Simulation summary

At the r2SCAN+rVV10 level, Sr₃Al₂O₆ (No. 139) (remark: or more) shows a highest hole effective mass in any crystal direction of 50 mₑ.